Calculated properties

r²SCAN run on AlN (aluminium nitride) (space group #186), (0001) slab, wurtzite structure, 19.9 Å slab, with a stepped cut in a cell of 6.21 × 6.21 Å at 60°, on one of the slab's two faces, for the N atom 1.02 Å below the outermost atom (remark: may depend on the slab's thickness) finished: q_Bader = -2.36 e, d_min(N-Al) = 1.775 Å
r²SCAN run on TaN (tantalum(III) nitride) (space group #187), (01-12) slab, WC-type structure, 16.3 Å slab, cut between atomic planes 0.42 Å apart, with N outermost on one side and Ta on the other, reconstructed in a cell of 2.94 × 11.69 Å, on the side cut with Ta outermost, for the N atom 0.81 Å below the outermost atom (remark: r2SCAN probably overstates the clean faces' magnetism) finished: q_Bader = -1.62 e, d_min(N-Ta) = 2.173 Å, site-resolved magnetic moment = 0.01 Bohr magnetons
r²SCAN run on HfC (hafnium(IV) carbide) (space group #225), (110) slab, 16.4 Å slab, with a stepped cut in a cell of 4.64 × 6.56 Å, for the Hf atom 0.04 Å below the outermost atom finished: q_Bader = 1.89 e, d_min(Hf-C) = 2.129 Å